Task: estimate the PET-OMAD-S (machine-learned potential) result for the point defect Cu_Pt^{0} (site 4 of 5) in triclinic Cu6 Pt5 in No. 1 (33-atom supercell, Pt-rich conditions).
Answer: formation energy 0.25 eV

Q: What does r2SCAN+D3(BJ) give for a nanosheet of tetragonal calcium hydride iodide (CaHI) in No. 129 (2 ML)?
A: The electron affinity is 2.61 eV.

Task: estimate the HSE06 result for the point defect Pt_Au (3-fold site) in monoclinic Al2 Au4 Sr3 in No. 12 (site fraction 1/12).
Answer: density of states within about 0.4 eV of the Fermi level 0.453 states/eV per atom

Q: What does r2SCAN give for rhombohedral Ga3 Mg1 Ni4 in No. 166?
A: The lattice constant a is 4.106 Å and the lattice constant c is 20.16 Å.

Task: estimate the r2SCAN result for a (110) slab of Co1 Cu1 Ni1 Ti1 (ca. 8 Å thick, outermost copper exchanged for molybdenum) (remark: doubtful: the cells may be in different spin or electronic states, so their differences needn't come from the stated change).
Answer: work function 4.29 eV

Q: What does r2SCAN give for triclinic Co5 Mo1 Nb1 Pt1 in No. 1 (remark: doubtful)?
A: The formation energy is -0.07 eV/atom.

Task: estimate the optPBE-vdW result for monoclinic Au4 La1 Li3 in No. 12.
Answer: density of states within about 0.4 eV of the Fermi level 0.378 states/eV per atom

Q: What does MS-B86bl give for orthorhombic Ag2 Ga1 In1 Sr1 in No. 44?
A: The density of states within about 0.4 eV of the Fermi level is 0.439 states/eV per atom.

Task: estimate the r2SCAN result for the point defect Au_Si (site 2 of 5) in 15R-carborundum (site fraction 1/20).
Answer: net spin moment of the cell 1 μB and largest spin moment on one atom 0.178 μB

Task: estimate the r2SCAN result for a scheelite-type neodymium orthoarsenate(001) slab (thickness t = 8.6 Å).
Answer: net magnetic moment 0.50 μB/atom

Task: estimate the PET-OMat-S (machine-learned potential) result for a monoclinic Co2 Fe1(110) slab in No. 12 (thickness t = 10.2 Å).
Answer: surface energy 2.47 J/m2

Task: estimate the PBEsol result for a monoclinic ordered Sn0.5Ge0.25Si0.25(010) slab in No. 11 (H-terminated 4.3 Å slab).
Answer: ionization energy 4.94 eV

Task: estimate the LDA result for a tetragonal Au8 Ge1(110) slab in No. 139 (thickness t = 18.5 Å) (remark: doubtful: it includes the strain energy of another functional's geometry).
Answer: surface energy 1.66 J/m2

Q: What does HSE06+D3(BJ) give for trigonal Re1 S7 Se1 W3 in No. 156?
A: The density of states within about 0.4 eV of the Fermi level is 0.153 states/eV per atom.

Q: What does PBEsol give for the point defect V_B^{0} in cubic B1 Ca2 Rh6 in No. 225 (36-atom supercell)?
A: The density of states within about 0.4 eV of the Fermi level is 0.866 states/eV per atom.

Q: What does PBEsol give for monoclinic Al6 As1 Ga2 N4 Sb3 in No. 8?
A: The mean distance from Sb to its 5 nearest neighbours is 2.790 Å and the mean distance from As to its 5 nearest neighbours is 2.687 Å.

Task: estimate the r2SCAN+D3(BJ) result for triclinic Pt2 S6 Se1 Te1 Ti2 in No. 1.
Answer: density 6.052 g/cm³, mean distance to the nearest neighbour 2.388 Å, lattice constant a 6.629 Å, lattice constant b 6.891 Å, lattice constant c 6.899 Å and mean distance from Se to its 3 nearest neighbours 2.542 Å

Task: estimate the rev-vdW-DF2 result for tetragonal Ag1 H4 N1 S4 W1 in No. 82.
Answer: calculated widest gap near the Fermi level 1.593 eV and calculated gap between filled and empty levels 1.593 eV

Q: What does HSE06 give for a monoclinic ordered Mg0.25Zn0.75O(010) slab in No. 11 (thickness t = 7.5 Å)?
A: The ionization energy is 5.60 eV.

Q: What does r2SCAN+D3(BJ)-ATM give for a hexagonal Mg3 Rh2 Ru1 Sn3(10-10) slab in No. 189 (thickness t = 13.0 Å)?
A: The work function is 4.26 eV.

Task: estimate the HSE06 result for a tetragonal Al1 Ta2 W1(110) slab in No. 123 (thickness t = 4.7 Å) (remark: doubtful: it includes the strain energy of another functional's geometry).
Answer: surface energy 2.36 J/m2

Q: What does HSE06 give for rhombohedral F2 Tl1 V1 in No. 166?
A: The density of states within about 0.2 eV of the Fermi level is 0.159 states/eV per atom, the spin polarisation near the Fermi level is 0.98 % and the largest spin moment on one atom is 2.457 μB.

Q: What does PBEsol give for the point defect Te_Cl (site 4 of 4) in rhombohedral Cl4 Cu1 Li3 in No. 160 (site fraction 1/16)?
A: The substitution energy is 3.35 eV.

Task: estimate the HSE06 result for Ca substituting for Sr (14-fold site) in Sr9Sn3O2 in P-3m1 (3.7% Ca).
Answer: calculated widest gap near the Fermi level 0.332 eV and calculated gap between filled and empty levels 0.332 eV